Calculated properties

HLE17 gives N_i^× in intermetallic ZrTa2Nb3 (space group P4/mmm, No. 123) (24-atom supercell) a mean density of states in a window of roughly ±0.4 eV centred on E_F of 1.342 states/eV per atom. r²SCAN+SOC predicts that intermetallic Au8CuIn2 (space group Immm, No. 71) has a mean density of states in a window of roughly ±0.4 eV centred on E_F of 0.319 states/eV per atom. r²SCAN+rVV10 gives Ag6InGa8 (space group R-3) (remark: doubtful) a mean density of states in a window of roughly ±0.4 eV centred on E_F of 0.263 states/eV per atom. vdW-DF-cx gives platinum germanide (Pt7Ge) (space group Fm-3m, No. 225) a mean density of states in a window of roughly ±0.4 eV centred on E_F of 0.967 states/eV per atom. r²SCAN gives V_Pd^× in intermetallic Pd4Ni5 (space group I4/mmm, No. 139) (27-atom supercell) a mean density of states in a window of roughly ±0.4 eV centred on E_F of 0.899 states/eV per atom, a spin polarization around the Fermi energy of -69.66 %, a total spin magnetic moment of the cell of 16.41 Bohr magnetons and a largest single-site spin moment (m_max) of 0.979 Bohr magnetons. MGGAC predicts that Sb_As in vanadium palladium arsenide (VPd5As) (space group P4/mmm, No. 123) (substituted fraction x = 1/4) has a mean density of states in a window of roughly ±0.4 eV centred on E_F of 0.430 states/eV per atom, a spin polarization around the Fermi energy of 48.91 %, a total spin magnetic moment of the cell of 8.666 Bohr magnetons and a largest single-site spin moment (m_max) of 2.059 Bohr magnetons. vdW-DF3-opt2 gives Hf3Zr3C4N2 (space group P-3m1, No. 164) a mean density of states in a window of roughly ±0.4 eV centred on E_F of 0.194 states/eV per atom. PBEsol predicts that V_Ge^× in barium rhodium germanide (BaRh3Ge2) (space group Imma, No. 74) (36-atom supercell) has a mean density of states in a window of roughly ±0.4 eV centred on E_F of 0.451 states/eV per atom.